{"formula": "the aqueous cleavage of the Si-O bond of Si-OH at a corner of the cage Si4O6, whose other corners bear H (a cluster model of SiO2) by HF2⁻", "case": "3 further explicit waters, etchant at 1 mol/L, associative path", "xc": "ωB97M-V/SMD//B3LYP-D4", "remark": "this method missed its lab check", "Eel(TS1, Si-F formation) − Eel(separated reactants) [kJ/mol]": -35.0, "electronic energy of the second transition state relative to the separated reactants (Si-F forms and 3 H transfers) [kJ/mol]": -37.8, "ΔEel(separated reactants → adduct IM2) [kJ/mol]": -101.5, "electronic energy of the third transition state (Si–O bond breaking) with respect to the separated reactants [kJ/mol]": -74.0}
{"formula": "aqueous-phase Si–N bond scission by HF + H₃O⁺ in the SiCN model cluster Si(NH₂)₃-N(CH₃)SiH₃", "case": "3 additional explicit water molecules, 1 M preassociated etchant, associative pathway", "xc": "ωB97M-V/SMD//B3LYP-D4", "remark": "this method missed its lab check; no saddle was found, so a constrained structure stands in for it", "Eel(TS1, Si-O formation) − Eel(separated reactants) [kJ/mol]": -104.3}
{"formula": "aqueous Si-Si bond cleavage of SiHF-Si by OH⁻ plus N(CH₃)₄⁺, ten-atom silicon cage capped with H, edge site, as on the (100) face (cluster model)", "case": "3 additional explicit water molecules, 1 M preassociated etchant, associative pathway", "xc": "ωB97M-V/SMD//B3LYP-D4", "remark": "this method missed its lab check; no saddle was found, so a constrained structure stands in for it", "Eel(TS1) − Eel(separated reactants) for Si–O bond formation with H transfer [kJ/mol]": -33.0, "E_elec of the Si–Si cleavage transition state TS2 relative to the sum of the isolated reactant energies [kJ/mol]": -92.8}